{"formula": "rutile-type zirconium(IV) oxide", "case": "+1.2% biaxial strain in the (100) plane", "experimental value": "unstrained ZrO2 (monoclinic, P21/c): density = 5.7 g/cm³ (given as specific gravity)", "xc": "PBE", "lattice constant c [Å]": 3.305, "density [g/cm³]": 5.167, "mean distance to the nearest neighbour [Å]": 2.121, "shortest distance from O to its first shell of neighbours [Å]": 2.121, "longest distance from O to its first shell of neighbours [Å]": 2.128, "strain normal to the (100) plane [%]": -1.507}
{"formula": "Sr2In2AlPb", "sg": "P3m1, No. 156", "xc": "PBE", "remark": "doubtful", "lattice constant c [Å]": 8.615}
{"formula": "ordered Cu2Sb0.5As0.5", "sg": "P4mm, No. 99", "case": "+2% uniaxial strain along [100]", "xc": "PBEsol", "lattice constant c [Å]": 5.908, "density [g/cm³]": 8.350, "mean distance to the nearest neighbour [Å]": 2.501, "shortest distance from As to its first shell of neighbours [Å]": 2.515, "longest distance from As to its first shell of neighbours [Å]": 2.757, "mean transverse strain [%]": -0.576}
{"formula": "AlBAs2", "sg": "P-6m2, No. 187", "xc": "PBE+D3(BJ)", "remark": "doubtful", "lattice constant c [Å]": 27.71}